DFT results

formula, space group, theory, theoretical E_gap [eV]
Ta2NbAsN2, "Amm2, No. 38", HSE12s, 0.00
ZrSn2SSe5, P3m1, GGA-PBEsol, 0.54